Simulation summary

KAlS2 (P212121)
functional: HSEsol
calculated Eg (direct): 4.82 eV
crystal density: 2.21 g/cc
signed distance to the hull of all other phases (positive above): 46 meV per atom

Ca2VO4 (I41/amd)
functional: r2SCAN+U
crystal density: 3.51 g/cc
signed distance to the hull of all other phases (positive above): 131 meV per atom

Na₂Ir(OH)₆ (P-1)
functional: r2SCAN+rVV10
ΔHf: -1.22 eV per atom

Sr₂LaTaO₆ (I4/m)
functional: HSE06
calculated Eg (direct): 5.35 eV

Li4Ni3AlO8 (C2/m)
functional: r2SCAN
net magnetic moment μ: 0.19 μ_B/atom

Li₂CuTaSe₄ (Pma2)
functional: HSE06
volume per atom: 28.2 Å^3/atom

LiPt₂Zn (I4/mmm)
functional: r2SCAN
crystal density: 14.08 g/cc
signed distance to the hull of all other phases (positive above): 12 meV per atom
atomisation energy per atom: 4.23 eV per atom
density of states at the Fermi level: 0.27 per eV per atom

RbMn₄SbTe₃ (Cmcm)
functional: r2SCAN+rVV10
highest magnetic moment on any atom: 4.17 μB
magnetization: 0.00 T
energy advantage of parallel spin alignment over the best alternative arrangement: -353 meV per magnetic atom